Simulation summary

the second transition state in the aqueous cleavage of the Ti-O bond of Ti(OH)3-OTi(OH)3 (a cluster model of TiO2) by F⁻, no further explicit waters, etchant at 1 mol/L, a path on which the metal first binds the new group; at this point: Ti-O breaks by ωB97M-V/SMD//B3LYP-D4 => Wiberg bond index of the Ti–O bond to the leaving group 0.08, IAO charge on the central Ti atom 1.54 e, IAO atomic charge on the departing O atom -0.79 e
first transition state of Ti-O bond breaking in the aqueous etching of TiO2 by H3PO4 (modeled with the Ti(OH)3-OTi(OH)3 cluster), 1 further explicit water, etchant at 1 mol/L, a path on which the metal first binds the new group; at this point: Ti-O forms by ωB97M-V/SMD//B3LYP-D4 => Wiberg bond index of the Ti–O bond to the leaving group 0.87, IAO charge on the central Ti atom 1.53 e, IAO atomic charge on the departing O atom -0.72 e, Wiberg bond order of the Ti–O bond being formed 0.06